WC-type vanadium mononitride by LDA+SOC (remark: doubtful) → density of states within about 0.2 eV of the Fermi level 0.169 states/eV per atom
SnCd₂SeTe₂ (P3̄m1) by TPSS → calculated band gap 0.0 eV
Ru2AsSe (Pmm2) by r²SCAN → formation energy 0.1 eV/atom
SnSi₁₁ (C222) by LDA → density of states within about 0.4 eV of the Fermi level 0.368 states/eV per atom